Simulation summary

Compound; Space group; Method; Formation energy per atom [eV atom⁻¹]
Ca5Zn7Mo6O30; P1; r²SCAN; -2.31